r2SCAN+rVV10 run on Ir2Au2Te5 (space group P2_1/m) finished: formation enthalpy = -0.22 eV/atom